Calculated properties

Formula, Space group, Theory, Remark, Result
ZrNiCuIn, F-43m, HSE06, without LO-TO splitting, highest Γ-point phonon frequency 199 1/cm
LaCuNiP2, I-4m2, WC, -, calculated electronic band gap 0.00 eV